Calculated properties

| Formula | Symmetry | Case | Functional | Remark | Result |
|---|---|---|---|---|---|
| CaThBr6 | C2/m | - | PET-MAD-S 1.6+D3(BJ) (machine-learned potential) | - | lowest zone-center optical phonon frequency (negative if imaginary) 29.51 cm^-1 |
| Fr5CuO2Te | P4/mmm | -3% biaxial strain in the (110) plane | PET-MAD-S 1.6 (machine-learned potential) | - | lowest zone-center optical phonon frequency (negative if imaginary) 18.68 cm^-1 |
| Ta5W | P4/mmm | - | SevenNet-l3i5 (machine-learned potential) | - | lowest zone-center optical phonon frequency (negative if imaginary) 57.85 cm^-1 |
| CdI2-type NiO2 | - | - | LDA | doubtful: it relaxed to a cell whose proportions differ from the given one's by over 8% | lowest zone-center optical phonon frequency (negative if imaginary) 513.6 cm^-1 |
| Ba2Mg2As2O | I4/mmm | - | GGA-PBEsol | - | lowest zone-center optical phonon frequency (negative if imaginary) 69.30 cm^-1 |
| AlGeP | P3m1 | - | r²SCAN | - | lowest zone-center optical phonon frequency (negative if imaginary) 75.78 cm^-1 |
| GaAl2N3 | I-4m2 | - | GGA-PBEsol | - | lowest zone-center optical phonon frequency (negative if imaginary) 211.3 cm^-1; directionally averaged lattice thermal conductivity κL at 300 K 121.2 W/mK; phonon thermal conductivity κph in the plane normal to c at 300 K 143.5 W/mK; average κL at 300 K (isotopically pure) 126.8 W/mK |
| hexagonal FeGe | - | -3.6% [1-100] uniaxial strain, lateral dimensions fixed | GGA-PBEsol | - | lowest zone-center optical phonon frequency (negative if imaginary) 132.2 cm^-1 |
| Ag3SO4F | P-43m | uniaxially strained by -2% along [110] | SevenNet-l3i5 (machine-learned potential) | - | lowest zone-center optical phonon frequency (negative if imaginary) 35.17 cm^-1 |
| TiNbV4 | F-43m | - | PET-OMat-S (machine-learned potential) | - | lowest zone-center optical phonon frequency (negative if imaginary) 162.9 cm^-1 |
| Cd4BeS5 | I-4m2 | - | HSE | - | lowest zone-center optical phonon frequency (negative if imaginary) 43.54 cm^-1 |
| Na2ScO6I | R-3 | - | rVV10 | - | lowest zone-center optical phonon frequency (negative if imaginary) 74.09 cm^-1 |
| Pt3Ag | Cmmm | - | r²SCAN | - | lowest zone-center optical phonon frequency (negative if imaginary) 82.80 cm^-1 |
| TiNbWAl | P4mm | at 2.5 GPa | GGA-PBEsol | - | lowest zone-center optical phonon frequency (negative if imaginary) 158.8 cm^-1 |
| AlSiP | R3m | - | GGA-PBEsol | - | lowest zone-center optical phonon frequency (negative if imaginary) 86.98 cm^-1; directionally averaged lattice thermal conductivity κL at 300 K 63.87 W/mK; phonon thermal conductivity κph in the plane normal to c at 300 K 68.46 W/mK; c-axis phonon thermal conductivity κph at T = 300 K 54.67 W/mK; average κL at 300 K (isotopically pure) 64.56 W/mK |
| CuSn | P6/mmm | - | HSE | - | lowest zone-center optical phonon frequency (negative if imaginary) 34.47 cm^-1 |
| ordered Si0.1Ge0.9 | I-4m2 | uniaxially strained by +0.8% along [110] | HSE | - | lowest zone-center optical phonon frequency (negative if imaginary) 67.41 cm^-1 |
| TiNiRu5 | P4/mmm | - | GGA-PBEsol | - | lowest zone-center optical phonon frequency (negative if imaginary) 107.8 cm^-1 |
| tetragonal LaVO4 | I41/amd | - | vdW-DF-cx | - | lowest zone-center optical phonon frequency (negative if imaginary) 74.07 cm^-1 |
| LiFeI4 | I-4 | - | GGA-PBEsol | not the ground state | lowest zone-center optical phonon frequency (negative if imaginary) 27.67 cm^-1 |
| WNi4 | I4/m | -2.4% uniaxial strain along [110] | GGA-PBEsol | - | lowest zone-center optical phonon frequency (negative if imaginary) 182.0 cm^-1 |
| Pd7Fe | Fm-3m | - | MACE-MPA-0 (machine-learned potential) | - | lowest zone-center optical phonon frequency (negative if imaginary) 62.01 cm^-1 |
| CoGeSi | F-43m | - | MACE-MPA-0 (machine-learned potential) | - | lowest zone-center optical phonon frequency (negative if imaginary) 229.1 cm^-1 |
| GeS2 | I-42d | - | LDA | doubtful: it relaxed to a cell whose proportions differ from the given one's by over 8% | lowest zone-center optical phonon frequency (negative if imaginary) 92.28 cm^-1 |